First-principles data

crystal & case & theory & remark & ¹⁷O quadrupolar coupling constant C_Q [MHz] \\
\hline
amorphous InGaZnO4 with a low mass density of 5.53 g cm⁻³ & O atom (bonded to 2 Ga and 1 Zn; 3.81 Å from the defect) at an O vacancy (charge +2; the missing O was bonded to 1 Ga and 2 Zn; nearest metals Zn at 2.2 Å, Ga at 2.3 Å, Zn at 2.5 Å, Zn at 3.1 Å and Ga at 3.7 Å) & HSE06 on r2SCAN geometries & such values missed their lab check; a learned potential made the glass & 5.17 \\